UFe4C4 [I4/m]; SevenNet-0 (machine-learned potential); formation enthalpy: -0.1 eV per atom
CsNaVF2Br4 [I-4m2]; hybrid DFT (HSE06); formation enthalpy: -2.0 eV per atom
ScPtCuAl [F-43m]; MACE-MPA-0 (machine-learned potential); formation enthalpy: -0.8 eV per atom
wurtzite MgS [P63mc]; MS1; formation enthalpy: -1.6 eV per atom; vs measured: MgS (rock salt, Fm-3m): formation enthalpy = -346 kJ/mol